Computed values

crystal; space group; system; method; remark; result
wurtzite Al₀.₆₇Sc₀.₃₃N with 2.08% of the anions replaced by As; -; cell relaxed to zero stress, single Al₃₂Sc₁₆N₄₇As SQS, all units switched together via the layered hexagonal phase; PBEsol; "the same calculation in r2SCAN+rVV10 missed its lab check; real films switch at far lower fields"; "intrinsic coercive field from the maximum slope of the switching path, forward 11.5 MV/cm; intrinsic E_c from the steepest slope of the path (backward) 10.9 MV/cm"
Si(100)-(2×1), with one H on each dimer atom; -; reaction Si-H* + VCl4 → Si-VCl3* + HCl (ligand exchange on a hydrogen-ended surface), 1.18 nm² cell; transition-state theory on RPBE//r²SCAN+rVV10; not checked against measurements; "log10 r (r in s⁻¹ per free site), from the gas phase at 1 Torr and 100 °C -25.3; log10 r (r in s⁻¹ per free site), from the gas phase at 1 Torr and 200 °C -19.7; log10 r (r in s⁻¹ per free site), from the gas phase at 1 Torr and 300 °C -16.0; log10 r (r in s⁻¹ per free site), from the gas phase at 1 Torr and 400 °C -13.4"
aqueous-phase [InBr₂(H₂O)₄]+; -; octahedrally coordinated, singlet spin state; B3LYP-D4/C-PCM with 12 explicit outer waters; -; "mean distance from indium to the coordinated bromine atoms 2.632 angstrom; mean In–O(aqua) distance 2.246 angstrom; total number of HBs donated to the outer solvating waters 8; n_HB accepted from outer-shell waters 4"
low-density a-InGaZnO₄ (ρ = 4.75 g/cm³); -; "O atom (bonded to 3 In and 1 Ga; 3.98 Å from the defect) at an O vacancy (charge +2; the missing O was bonded to 3 In and 1 Ga; nearest metals In at 2.0 Å, In at 2.2 Å, Ga at 2.4 Å, In at 2.8 Å and Zn at 3.6 Å)"; r2SCAN; "such values missed their lab check; a learned potential made the glass; includes a lasting rearrangement of the glass"; "¹⁷O C_Q 3.84 MHz; η (EFG) 0.83"
reaction of adsorbed Ni(tmeda)(CH₃)Cl with adsorbed H to give adsorbed Ni(tmeda)Cl and adsorbed CH₄ on Ni(111); -; tmeda: tetramethylethylenediamine; RPBE//rev-vdW-DF2; this method puts whole depositions too far uphill; reaction energy relative to isolated adsorbed species, without coadsorbate interactions -1.37 eV
Ge dangling-bond defect (three Si nearest neighbors) near the interface of SiO₂ with (001)-oriented relaxed Si₀.₇₅Ge₀.₂₅; -; 0.5 Å into the Si0.75Ge0.25 from interface 2, total charge +1, reaction: Ge-H + H in a bond of the channel → bare Ge + H2; r2SCAN; "one path at one site in one model; may include a change elsewhere in the stack; the same calculation in HSE06 missed its lab check"; barrier height for the reverse reaction 0.55 eV
Cl-doped MgZnO₂ (Pmc2₁), 3.12% Cl_O, 1.3×10²¹ cm⁻³; -; ordered alloy, periodic array of neutral dopants, site beside 2 Mg and 2 Zn, at the undoped r2SCAN lattice, site symmetry m, no spin-orbit coupling; HSE06 on r²SCAN geometries; "not checked against measurements; another form is close in energy, and other methods may prefer it"; E_F − E_C (undoped host with the same number of electrons in jellium) 1.144 eV
adsorbate-free GaN(101̄0); -; ordered monolayer of the phosphonic acid C2H7O3P (R-PO(OH)2 → RPO3H* + H*, R = ethyl, H* on a surface anion), 4.06 molecules per square nanometre, with 2 in the computational cell; rev-vdW-DF2; "this kind of calculation missed its lab check; protons moved, so the layer isn't quite the equation's product"; ML thickness (top atom of uncoated substrate to top atom of film, leaving out H) 4.8 angstrom
isolated Bi adatom on Rh(110); -; -; transition-state theory on PBEsol; the same calculation in r2SCAN+rVV10 missed its lab check on barriers; "site-to-site jump frequency per path along the easiest direction at 25 °C 670 s⁻¹; site-to-site jump frequency per path along the easiest direction at 100 °C 48000 s⁻¹; site-to-site jump frequency per path along the easiest direction at 250 °C 6.4e+06 s⁻¹; site-to-site jump frequency per path along the easiest direction at 400 °C 9.5e+07 s⁻¹"
α-cristobalite SiO2(101) with 4.9 single silanols per nm²; -; band of the antisymmetric deformation of CH3 bonded to Si (6 modes per cell) at the reacting site before the step O-SiMe3* + AlMe2(OiPr) → O-AlMe(OiPr)* + SiMe4 (earlier: SiMe3(NMe2) binds at O-H and loses NMe2 as HNMe2), 1.6 nm² cell; r²SCAN+rVV10; such values missed their lab check in r2SCAN+rVV10; "lowest harmonic normal-mode frequency within the band 1434 cm⁻¹; ν̃_harm of the band's highest-wavenumber component 1465 cm⁻¹; harmonic wavenumber ν̃ probed by a surface-normal electric field 1460 cm⁻¹; harmonic frequency for in-plane polarization 1449 cm⁻¹"
atomic oxygen adsorbed on the Al–Ru-terminated (110) surface of RuAl; -; most favorable site of the most weakly adsorbed atom at a surface coverage of 10.5 O atoms per nm² (8 per supercell), the rest left on the surface; rev-vdW-DF2; -; "O vib. freq. (fixed host, min. of 3 modes) 397 cm⁻¹; O local vibrational mode (LVM) frequency, middle of three, host frozen 468 cm⁻¹; O vibrational frequency (highest of three modes, frozen lattice) 537 cm⁻¹"
molybdenum monophosphide; P6̄m2; fluorine trapped by the molybdenum vacancy, F adjacent to 2 Mo and 4 P; r2SCAN; rough, from a coarse k-mesh; relaxation volume 3.8 Å³
tantalum heminitride; P3̄m1; randomly distributed substitutional Ru on Ta sites, 5% of Ta sites, equivalent to 3.0 per 100 total lattice sites, no thermal vibrations, isotropic average; PBEsol + Kubo-Greenwood; -; "ρ_0 56.8 uOhm cm; specific residual resistivity of the defects ρ_0/c 19 μΩ cm per % of sites"
bare WC(0001), ending in W; -; ordered monolayer of the phosphonic acid C6H7O3P (R-PO(OH)2 → RPO3H* + ½ H2, R = phenyl), 4.55 molecules per square nanometre, with 2 in the computational cell; rev-vdW-DF2; "this kind of calculation missed its lab check; such tilts were far too large"; average chain tilt angle with respect to the surface normal 3 deg
amorphous InZnO_x (In/Zn = 2/1); -; "Zn atom (bonded to 4 O; 3.04 Å from the defect) at an O vacancy (charge +2; the missing O was bonded to 3 In; nearest metals In at 2.3 Å, In at 2.7 Å, In at 2.8 Å, Zn at 2.9 Å and Zn at 3.0 Å)"; r2SCAN; "not checked against measurements; a learned potential made the glass; includes a lasting rearrangement of the glass; without the cell's charged background, about 0.2 eV higher per unit of positive charge; with the core hole its sign may differ"; "initial-state Zn 1s core-level binding energy shift relative to the Zn average in the defect-free film 0.28 eV; initial-state Zn 1s core-level binding energy shift relative to the same atom in the defect-free structure 0.27 eV"
initially bare Si0.5Ge0.5(100), with buckled dimers (p(2×2)), after adsorbing 16.3 F per nm²; -; reaction 1/2 F2(g) → F(surface), 1.23 nm² cell; HSE06//r²SCAN+rVV10; "r2SCAN+rVV10 missed its lab check on metals; a rebuilt layer, which a real surface needn't reach; one random arrangement of the alloy"; ΔE_r averaged over the coverage interval starting at 13.1 nm⁻² and ending at this coverage -3.72 eV
amorphous In-Ga-Zn-O (In:Ga:Zn = 1:3:6); -; "In atom (neighbours O at 2.10, 2.13, 2.17 and 2.20 Å; H at 1.87 Å; nearest metal Ga at 3.24 Å; 1.86 Å from the defect) at an O vacancy holding one H (charge +1; as H on metal; the missing O was bonded to 3 In and 1 Zn; nearest metals In at 2.2 Å, In at 2.5 Å, Zn at 2.5 Å, In at 2.5 Å and In at 3.0 Å)"; LAK ΔSCF on r²SCAN geometries; "not checked against measurements; a learned potential made the glass; without the cell's charged background, about 0.2 eV higher per unit of positive charge"; indium 3d core-level binding energy minus its mean value in the film without defects 0.34 eV
1-dimethylamino-2-propoxide ligand loss from AlH₂(dmap)* on Al-terminated Ni₂Al₃(101̄1), leaving AlH₂* and dmap* on the surface; -; dmap: 1-dimethylamino-2-propoxide; rev-vdW-DF2; "this method missed its lab check; the surface itself rearranges; the barrier may be too low, as DFT didn't follow the whole path; DFT didn't follow the whole path"; "intrinsic activation energy of the surface step, from the adsorbed reactant 1.39 eV; transition-state energy referenced to the vapour-phase reactant -1.16 eV"
single Ta adatom on Mo(110) with both in-plane lattice constants reduced by 1.5%; -; -; transition-state theory on r²SCAN+rVV10; not checked against measurements; "site-to-site jump frequency per path along the easiest direction at 25 °C 2000 s⁻¹; site-to-site jump frequency per path along the easiest direction at 100 °C 120000 s⁻¹; site-to-site jump frequency per path along the easiest direction at 250 °C 1.3e+07 s⁻¹; site-to-site jump frequency per path along the easiest direction at 400 °C 1.7e+08 s⁻¹"
interstitial C near the interface of Al2O3 on 4H-SiC(0001); -; 1.1 Å into the amorphous Al2O3 from interface 1, the Si face, (0001), of 4H-SiC against Al2O3, bonded to 1 Al + 2 O at charge +2, bonded to 3 Al + 1 O at charge -2; r2SCAN; "one site in one model; a metastable level in HSE06; includes a wider rearrangement of the stack; the defect moves or rebonds away from this site; not converged with the cell's size; its depth differs with its charge; the same calculation in HSE06 missed its lab check"; position of the -1/-2 charge transition level relative to the valence-band maximum of 4H-SiC 1.55 eV
gaseous Ni(NH2)2; -; -; ωB97M-V//ωB97X-D3(BJ); the singlet is spin-contaminated, so the true gap may be twice this; ΔE_ST (singlet minus triplet) 30.0 kJ/mol
S_Si–H complex near the SiO₂/Si(001) interface (model 3); -; Si side of interface 1, d = 3.7 Å; HSE06; "one site in one model; one charge is only metastable; this method missed its lab check"; "E_t − E_v (+1/0), Si 1.19 eV; E_t − E_v (0/-1), Si 1.25 eV"
gaseous Cr(C13H19)2 (C13H19 has SMILES C=C(C)[CH-]C1=CCC2CC1C2(C)C); -; from the crystal structure (P212121, Z = 8, primitive cell); rev-vdW-DF2; -; "dipole moment magnitude 0.56 D; Cr-C bond length (avg.) 2.186 angstrom"
adsorbate-free Co(0001); -; "surface Co atom (bonded to 9 Co, and to Ru of the adsorbate; level with the adsorbate-free surface's top heavy atom; one of 3 alike) beside intact adsorbed RuCp2, 1.19 nm⁻² coverage"; RPBE ΔSCF on r²SCAN+rVV10 geometries; "its lab check passed, but had no case like this; partly dissociated, with a bond stretched by over 18%; at best metastable, as a reacted form is lower; about the mean of a spin-split line"; cobalt 2p3/2 core-electron binding energy shift (ΔCEBE) from the same level in the substrate -0.04 eV